Simulation summary

BiCa$_2$OPSr$_2$ (I4mm, no. 107) | DFT (r2SCAN) | energy of formation -1.84 eV per atom
Pt$_7$Ta (C2/m, no. 12) | r2SCAN-L (remark: doubtful: it includes the strain energy of another functional's geometry) | energy of formation -0.40 eV per atom
Cu$_7$Rh (Fm$\bar{3}$m, no. 225) | OFR2 (remark: doubtful: it includes the strain energy of another functional's geometry) | energy of formation 0.01 eV per atom
CoSe$_8$V$_4$ (C2/m, no. 12) | PET-OMat-S (machine-learned potential) | energy of formation -0.64 eV per atom